Calculated properties

We ran DFT (r2SCAN) on PaTc2Sb [Fm-3m] and found that its formation energy is -0.24 eV/atom.
We ran DFT (r2SCAN) on BaCu7Tl3P16 [P-43n] and found that its density is 5.73 g/cm³, its energy above competing phases is 13 meV/atom and its cohesive energy is 3.56 eV/atom.
When ZnGeS2 [Pnma] is calculated with DFT (r2SCAN), the calculated band gap is 1.68 eV.
When Ti4AlPN2 [P-6m2] is calculated with DFT-PBEsol, the formation energy is -1.42 eV/atom.
We ran r2SCAN, for the best-conducting or the mean polarisation on YSn3Te4 [Pm-3m] and found that its energy of the lowest plasmon for the best-conducting or the mean polarisation is 0.94 eV.
When Ba2AcN2Cl [Cm] is calculated with r2SCAN, of the electrons alone, at long wavelengths, the birefringence is 0.222 and the refractive index is 2.383.
We ran DFT (r2SCAN) on NbCuZn6 [Fm-3m] and found that its density is 7.84 g/cm³, its energy above competing phases is 113 meV/atom, its cohesive energy is 2.43 eV/atom and its states at Fermi level is 0.40 per eV per atom.
We ran rev-vdW-DF2 on IrTe3 [R-3c] and found that its net magnetic moment is 0.00 μB/atom.